Simulation summary

ωB97M-V/SMD//B3LYP-D4 run on aqueous cleavage of the Si-Sb bond of SiF3-SbH2 (a cluster model of antimony-doped silicon) by F⁻, associative attack at 1 molar etchant, with 3 more water molecules included explicitly (remark: this method missed its lab check) finished: relative electronic energy of the pre-reactive complex (separated reactants set to zero) = -23.9 kJ/mol, electronic energy of INT1 (adduct) relative to the isolated reactants = -87.7 kJ/mol, ΔE_el(TS2, Si–O formation) vs. separated reactants = -70.0 kJ/mol, ΔE_elec of INT2 (adduct) vs. separated reactants = -86.6 kJ/mol, electronic energy ΔE of the third TS (rupture of the Si–Sb bond) measured from the isolated reactants = -64.6 kJ/mol, electronic energy of the third intermediate relative to the separated reactants, with the bond broken and a new group on the center = -73.2 kJ/mol
ωB97M-V/SMD//B3LYP-D4 run on HF-mediated scission of the B–N bond in B(NH2)2–NHB(NH2)2 in water (boron nitride cluster model), associative attack at 1 molar etchant, with 3 more water molecules included explicitly (remark: this method missed its lab check) finished: relative electronic energy of the pre-reactive complex (separated reactants set to zero) = -62.4 kJ/mol, electronic energy of TS1 (B–F bond formation) relative to the isolated reactants = -34.6 kJ/mol, electronic energy of INT1 (adduct) relative to the isolated reactants = -83.8 kJ/mol, electronic energy of the hydrogen-transfer transition state (TS2) referenced to the infinitely separated reactants = -39.2 kJ/mol, ΔE_elec of INT2 (adduct) vs. separated reactants = -44.1 kJ/mol, electronic energy of TS3 (H transfer) relative to the separated reactants = -38.6 kJ/mol
ωB97M-V/SMD//B3LYP-D4 run on the aqueous cleavage of the Si-O bond of Si(OH)3-OH by water (helped by F⁻), 3 further explicit waters, etchant at 1 mol/L, associative path (remark: this method missed its lab check) finished: relative electronic energy of the pre-reactive complex (separated reactants set to zero) = -61.1 kJ/mol, relative electronic energy of TS1 (Si–O formation and 2 H transfers, separated reactants taken as zero) = 16.8 kJ/mol, electronic energy of INT1 (adduct) relative to the isolated reactants = -14.6 kJ/mol, electronic energy of TS2 (2 H transfers) relative to the separated reactants = 10.8 kJ/mol, ΔE_elec of INT2 (adduct) vs. separated reactants = -15.7 kJ/mol, electronic energy ΔE of the third TS (rupture of the Si–O bond) measured from the isolated reactants = -13.8 kJ/mol
ωB97M-V/SMD//B3LYP-D4 run on Al–P bond cleavage in AlCl2(H2O)-PH2 (a cluster model of AlP) by HCl in aqueous solution, 3 more waters included explicitly, 1 mol dm⁻³ etchant with its components already associated, metal first takes up the new ligand (remark: this method missed its lab check; includes the metal's uptake of water; the metal may hold too few waters) finished: relative electronic energy of the pre-reactive complex (separated reactants set to zero) = -52.0 kJ/mol, electronic energy of TS1 relative to separated reactants, H transfer = -24.0 kJ/mol, electronic energy of the first intermediate relative to the separated reactants (with the bond whole and no new group other than water on the metal) = -154.5 kJ/mol, ΔE_el(TS2, Al–Cl formation) vs. separated reactants = -109.5 kJ/mol, electronic energy of the second intermediate (bond intact, new non-water ligand on the metal) relative to separated reactants = -136.4 kJ/mol, electronic energy ΔE of the third TS (rupture of the Al–P bond) measured from the isolated reactants = -132.8 kJ/mol
ωB97M-V/SMD//B3LYP-D4 run on aqueous Si(OH)3-CH2Si(OH)3 + HF2⁻ reaction (Si-C bond broken, SiC or SiCO cluster model), associative attack at 1 molar etchant, with 3 more water molecules included explicitly (remark: this method missed its lab check) finished: relative electronic energy of the pre-reactive complex (separated reactants set to zero) = -71.6 kJ/mol, electronic energy of TS1 (Si–F bond formation) relative to the isolated reactants = -28.1 kJ/mol, electronic energy ΔE of the addition intermediate referenced to the free reactants = -47.8 kJ/mol, ΔE(TS2, Si–C cleavage + H transfer) vs. separated reactants = 58.2 kJ/mol, electronic energy of the post-reaction complex with respect to the separated reactants = -176.3 kJ/mol
ωB97M-V/SMD//B3LYP-D4 run on hydrolysis of the Si–O bond of Si(CH3)(OH)2-OH (a low-k organosilicate cluster model) in aqueous solution, extra explicit H2O: 3, medium: pure water, mechanism: associative (remark: this method missed its lab check) finished: relative electronic energy of the pre-reactive complex (separated reactants set to zero) = -41.6 kJ/mol, relative electronic energy of TS1 (Si–O formation and 2 H transfers, separated reactants taken as zero) = 56.2 kJ/mol, electronic energy ΔE of the addition intermediate referenced to the free reactants = 51.9 kJ/mol, E_el(TS2, Si–O breaking and 2 H transfers) − E_el(separated reactants) = 55.6 kJ/mol, electronic energy of the post-reaction complex with respect to the separated reactants = -42.1 kJ/mol
ωB97M-V/SMD//B3LYP-D4 run on the aqueous cleavage of the Si-H bond of SiH2(OH)-H by HF2⁻, 3 further explicit waters, etchant at 1 mol/L, associative path (remark: this method missed its lab check) finished: relative electronic energy of the pre-reactive complex (separated reactants set to zero) = -32.1 kJ/mol, electronic energy of TS1 (Si–F bond formation) relative to the isolated reactants = -9.5 kJ/mol, electronic energy ΔE of the addition intermediate referenced to the free reactants = -24.1 kJ/mol, electronic energy at the second saddle point (breaking Si···H bond, transfer of H) with the separated reactants taken as zero = 4.4 kJ/mol, electronic energy of the post-reaction complex with respect to the separated reactants = -130.8 kJ/mol
ωB97M-V/SMD//B3LYP-D4 run on HF2⁻-induced rupture of the Si–Si bond in the model SiGe cluster SiF3-Si(SiH3)2GeH3 in water, associative attack at 1 molar etchant, with 3 more water molecules included explicitly (remark: this method missed its lab check) finished: relative electronic energy of the pre-reactive complex (separated reactants set to zero) = -41.5 kJ/mol, electronic energy of INT1 (adduct) relative to the isolated reactants = -82.0 kJ/mol, electronic energy of the second transition state relative to the separated reactants, Si-F forms and H transfer = -66.6 kJ/mol, ΔE_elec of INT2 (adduct) vs. separated reactants = -97.5 kJ/mol, electronic energy of the third transition state relative to the separated reactants (Si-Si breaks) = -63.8 kJ/mol, electronic energy of the third intermediate relative to the separated reactants, with the bond broken and a new group on the center = -73.7 kJ/mol
ωB97M-V/SMD//B3LYP-D4 run on the aqueous cleavage of the Sn-O bond of Sn(OH)-OSnOH (a cluster model of SnO) by H2O2 (keeping its O-O bond), 3 further explicit waters, etchant at 1 mol/L, a path on which the metal first binds the new group (remark: this method missed its lab check; includes the metal's uptake of water; the metal may hold too few waters; forms with a further bridge, which can be much lower, were left out) finished: relative electronic energy of the pre-reactive complex (separated reactants set to zero) = -143.1 kJ/mol, electronic energy of the first transition state relative to the separated reactants (Sn-O forms, Sn-O breaks and H transfer) = -103.9 kJ/mol, ΔE_elec(separated reactants → IM1, bond unbroken, new metal-bound group other than H2O) = -143.7 kJ/mol, electronic energy of the second transition state relative to the separated reactants, Sn-O forms and H transfer = -116.4 kJ/mol, electronic energy of the second intermediate (bond intact, new non-water ligand on the metal) relative to separated reactants = -130.2 kJ/mol, electronic energy of TS3 (Sn–O bond cleavage and H transfer) relative to separated reactants = -103.2 kJ/mol
ωB97M-V/SMD//B3LYP-D4 run on aqueous cleavage of the Si-As bond of SiH2(OH)-AsH2 (a cluster model of arsenic-doped silicon) by water (helped by NH3), associative attack at 1 molar etchant, with 3 more water molecules included explicitly (remark: this method missed its lab check) finished: relative electronic energy of the pre-reactive complex (separated reactants set to zero) = -42.0 kJ/mol, TS1 electronic energy relative to infinitely separated reactants (Si-O bond forming, H transferring) = -1.5 kJ/mol, electronic energy of INT1 (adduct) relative to the isolated reactants = -29.2 kJ/mol, electronic energy of the silicon–arsenic bond cleavage transition state (TS2) referenced to the infinitely separated reactants = -29.4 kJ/mol, INT2 electronic energy relative to infinitely separated reactants (bond broken, new substituent on the central atom) = -58.0 kJ/mol, electronic energy of TS3 (H transfer) relative to the separated reactants = -32.4 kJ/mol
ωB97M-V/SMD//B3LYP-D4 run on aqueous cleavage of the Ge-Ge bond of Ge(OGeH3)2(GeH3)-GeH3 (a cluster model of germanium under its native oxide) by F⁻, extra explicit H2O: 3, etchant: 1 mol/L, pathway: direct, no adduct (remark: this method missed its lab check) finished: relative electronic energy of the pre-reactive complex (separated reactants set to zero) = -45.3 kJ/mol, electronic energy of the first intermediate relative to the separated reactants (with the bond broken and a new group on the center) = 26.3 kJ/mol, INT2 electronic energy relative to infinitely separated reactants (bond broken, new substituent on the central atom) = 33.9 kJ/mol, electronic energy of TS3 (H transfer) relative to the separated reactants = 56.1 kJ/mol, electronic energy of the post-reaction complex with respect to the separated reactants = -45.9 kJ/mol
ωB97M-V/SMD//B3LYP-D4 run on Si–N bond cleavage by aqueous HF2⁻ in the silicon nitride cluster model SiF3-NHSiH3, associative attack at 1 molar etchant, with 6 more water molecules included explicitly (remark: this method missed its lab check) finished: relative electronic energy of the pre-reactive complex (separated reactants set to zero) = -10.4 kJ/mol, electronic energy of INT1 (adduct) relative to the isolated reactants = -55.6 kJ/mol, electronic energy of TS2 (4 H transfers) relative to the separated reactants = -44.7 kJ/mol, ΔE_elec of INT2 (adduct) vs. separated reactants = -63.1 kJ/mol, electronic energy of the third transition state (2 hydrogen transfers) with respect to the isolated reactants = -32.9 kJ/mol, relative electronic energy of intermediate 3 (adduct, separated reactants as zero) = -63.7 kJ/mol
ωB97M-V/SMD//B3LYP-D4 run on the aqueous cleavage of the Si-O bond of Si(OH)3-OH by HF2⁻, 6 further explicit waters, etchant at 1 mol/L, associative path (remark: this method missed its lab check) finished: relative electronic energy of the pre-reactive complex (separated reactants set to zero) = -41.6 kJ/mol, electronic energy of TS1 (Si–F bond formation) relative to the isolated reactants = -15.4 kJ/mol, electronic energy of INT1 (adduct) relative to the isolated reactants = -29.3 kJ/mol, electronic energy of the hydrogen-transfer transition state (TS2) referenced to the infinitely separated reactants = -27.0 kJ/mol, ΔE_elec of INT2 (adduct) vs. separated reactants = -53.8 kJ/mol, electronic energy ΔE of the third TS (rupture of the Si–O bond) measured from the isolated reactants = -43.5 kJ/mol
ωB97M-V/SMD//B3LYP-D4 run on Si–N bond cleavage by aqueous HF2⁻ in the silicon nitride cluster model SiF3-N(SiH3)2, associative attack at 1 molar etchant, with 2 more water molecules included explicitly (remark: this method missed its lab check) finished: relative electronic energy of the pre-reactive complex (separated reactants set to zero) = -29.6 kJ/mol, TS1 electronic energy relative to infinitely separated reactants (Si-F bond forming, H transferring) = -30.3 kJ/mol, electronic energy of INT1 (adduct) relative to the isolated reactants = -85.2 kJ/mol, electronic energy of the second transition state relative to the separated reactants, Si-F forms and H transfer = -64.3 kJ/mol, ΔE_elec of INT2 (adduct) vs. separated reactants = -78.9 kJ/mol, electronic energy of the third transition state (2 hydrogen transfers) with respect to the isolated reactants = -58.8 kJ/mol
ωB97M-V/SMD//B3LYP-D4 run on Al–O bond cleavage in AlF2(H2O)-OAl(OH)2(H2O) (a cluster model of Al2O3) by H2O2 in aqueous solution with the reagent's O–O bond left intact, explicit solvation by 3 further H2O, 1 mol dm⁻³ etchant, mechanism in which the metal first coordinates the new ligand (remark: this method missed its lab check; includes the metal's uptake of water; the metal may hold too few waters; forms with a further bridge, which can be much lower, were left out) finished: relative electronic energy of the pre-reactive complex (separated reactants set to zero) = -116.1 kJ/mol, ΔE_elec(separated reactants → IM1, bond unbroken, new metal-bound group other than H2O) = -102.2 kJ/mol, electronic energy of TS2 (2 H transfers) relative to the separated reactants = -72.1 kJ/mol, electronic energy of the second intermediate (bond intact, new non-water ligand on the metal) relative to separated reactants = -106.4 kJ/mol, electronic energy ΔE of the third TS (rupture of the Al–O bond) measured from the isolated reactants = -65.9 kJ/mol
ωB97M-V/SMD//B3LYP-D4 run on hydrolysis of the Si–F bond in Si(SiH3)3–F (a cluster model of halogen-etched silicon) in aqueous solution, extra explicit H2O: 4, medium: pure water, mechanism: associative (remark: this method missed its lab check) finished: relative electronic energy of the pre-reactive complex (separated reactants set to zero) = -36.6 kJ/mol, electronic energy of INT1 (adduct) relative to the isolated reactants = -20.1 kJ/mol, electronic energy of the hydrogen-transfer transition state (TS2) referenced to the infinitely separated reactants = 15.3 kJ/mol, ΔE_elec of INT2 (adduct) vs. separated reactants = 12.5 kJ/mol, relative electronic energy of TS3 (Si-F bond breaking with 3 H transfers) vs. separated reactants = 15.5 kJ/mol, electronic energy of the post-reaction complex with respect to the separated reactants = -18.2 kJ/mol
ωB97M-V/SMD//B3LYP-D4 run on the aqueous cleavage of the Si-Si bond of Si(SiH3)(OH)2-SiH3 (a cluster model of silicon) by HF2⁻, 1 further explicit water, etchant at 1 mol/L, associative path (remark: this method missed its lab check; with so few waters the separated reactants lie too high, so the etchant seems too reactive) finished: relative electronic energy of the pre-reactive complex (separated reactants set to zero) = -48.9 kJ/mol, electronic energy of INT1 (adduct) relative to the isolated reactants = -38.8 kJ/mol, electronic energy of TS2 (Si–Si bond cleavage) relative to separated reactants = -7.4 kJ/mol, INT2 electronic energy relative to infinitely separated reactants (bond broken, new substituent on the central atom) = -21.3 kJ/mol, electronic energy of the third transition state (2 hydrogen transfers) with respect to the isolated reactants = -10.3 kJ/mol, electronic energy of the post-reaction complex with respect to the separated reactants = -160.3 kJ/mol
ωB97M-V/SMD//B3LYP-D4 run on cleavage of the Si–O bond by aqueous F⁻ in the Si(OH)2F-OSiH3 cluster model of SiO2, no additional explicit waters, 1 M etchant, associative pathway (remark: this method missed its lab check; with so few waters the separated reactants lie too high, so the etchant seems too reactive) finished: relative electronic energy of the pre-reactive complex (separated reactants set to zero) = -67.9 kJ/mol, electronic energy of TS1 (Si–F bond formation) relative to the isolated reactants = -66.2 kJ/mol, electronic energy ΔE of the addition intermediate referenced to the free reactants = -119.7 kJ/mol, electronic energy of the silicon–oxygen bond cleavage transition state (TS2) referenced to the infinitely separated reactants = -42.6 kJ/mol, electronic energy of the post-reaction complex with respect to the separated reactants = -68.1 kJ/mol